First-principles data

Formula, Space group, Case, Method, Remark, Result
"germanium-doped zinc blende Al₀.₇₅Sc₀.₂₅N, 6.25% of cation sites, with vacancy compensation on 2.08% of cation sites", -, "stress-free, one quasi-random Al32Sc12Ge3N48 cell", DFT-LDA, not checked against measurements, total energy difference with respect to the wurtzite phase 97.4 meV per formula unit
gaseous Ta(vinyl)Cl4, -, name: tetrachloro(vinyl)tantalum, ωB97X-D3(BJ), -, zero-point energy 1.297 eV
gaseous CClBrI2, -, name: bromochlorodiiodomethane, binary-encounter-Bethe (BEB) theory on Hartree-Fock orbitals with an ωB97M-V threshold, not checked against measurements, peak electron-impact total ionization cross section (TICS) 18.5 Å²; electron energy at the peak of the ionisation cross section 61 eV
dissociation of adsorbed CoCl₂ into adsorbed CoCl and Cl on the Al/Co-terminated CoAl(110) surface, -, -, harmonic transition-state theory on rev-vdW-DF2, this method missed its lab check on barriers; it probably has a faster way to split; no saddle was found on the path, decadic logarithm of the forward rate coefficient in s⁻¹ at 200 °C 13.0; decadic logarithm of the forward rate coefficient in s⁻¹ at 300 °C 13.1; decadic logarithm of the forward rate coefficient in s⁻¹ at 400 °C 13.1; common logarithm of the reaction probability per molecule striking the surface from the gas at 300 °C 0.0
corundum-type Ga₂O₃, -, "Br on the O site, with the pure elements as reservoirs", r²SCAN with HSE06 band edges, not converged with the cell's size; not checked against measurements, formation energy for E_F in the middle of the band gap 5.26 eV; equilibrium charge state for a mid-gap Fermi level 1 e
diamond cubic Si, -, B in an interstitial position, r2SCAN meta-GGA, the guest may have taken a host atom's site, distance between B and its nearest neighbor Si in the +1 charge state 2.05 angstrom
hexagonal titanium silicide (Ti₅Si₃), "P6₃/mcm, #193", "Sn impurity, rich limits set by the pure elements or spontaneous vacancies, ignoring other compounds", RPBE on r²SCAN geometries, not checked against measurements; this route is in doubt, "activation energy for interstitial diffusion at equilibrium under Ti-rich conditions, referenced to the most stable site 4.40 eV; activation energy for interstitial diffusion at equilibrium under Si-rich conditions, referenced to the most stable site 2.99 eV"
Ca2Ir2Si, C2/c, "r2SCAN structure, axes b < c < a", LAK + Boltzmann transport with a constant mean free path, not checked against measurements, "orbital contribution to the transverse MR ratio (3-axis avg., B·λ = 100 T·nm) 1.8 %; orbital contribution to the transverse MR ratio (3-axis avg., B·λ = 1000 T·nm) 48 %; orbital LMR at B × MFP = 100 T nm (mean of three axes) 0.88 %; orbital LMR at B × MFP = 1000 T nm (mean of three axes) 25 %"